We ran LDA on Rb4AuICl2 (P2/m) (remark: doubtful: it includes the strain energy of another functional's geometry) and found that its E_form is -1.47 eV/atom.
We ran HSE06 on V3ZrC4 (Pmmm) and found that its E_form is -0.53 eV/atom.
When GaZnBa2 (P4/mmm) is calculated with r2SCAN, the E_form is -0.26 eV/atom.
When Al2Ag2S3Se (C2) is calculated with r2SCAN, the E_form is -0.88 eV/atom.
When TaMoRu3Pt3 (P-6m2) is calculated with HSE06 (remark: doubtful: it includes the strain energy of another functional's geometry), the E_form is -0.42 eV/atom.
When ScNi4Ga (F-43m) is calculated with HSE06, the E_form is -0.38 eV/atom.
We ran r2SCAN on Al2C3N6 (R-3c) and found that its E_form is -0.56 eV/atom.
We ran LDA on Hf3Sc5In (Imm2) (remark: doubtful: it includes the strain energy of another functional's geometry) and found that its E_form is -0.02 eV/atom.
When YLaH4 (P4/mmm) ((1,1) superlattice) is calculated with r²SCAN+SOC, the E_form is -0.76 eV/atom.
We ran rVV10 on ZnPI (Cmcm) and found that its E_form is -0.51 eV/atom.
When AlNi2V (Fm-3m) is calculated with HSE06, the E_form is -0.40 eV/atom.
We ran optB88-vdW on Cu4ScIn (F-43m) and found that its E_form is -0.26 eV/atom.
We ran optB88-vdW on MgGeSe2 (R-3m) and found that its E_form is -0.82 eV/atom.
When Pb3Ge2Si (P3m1) is calculated with r2SCAN, the E_form is 0.29 eV/atom.
When Al4YSr (F-43m) is calculated with vdW-DF2, the E_form is -0.39 eV/atom.
When ZnMg2Te3 (P6_3/mcm) is calculated with SCAN, the E_form is -0.73 eV/atom.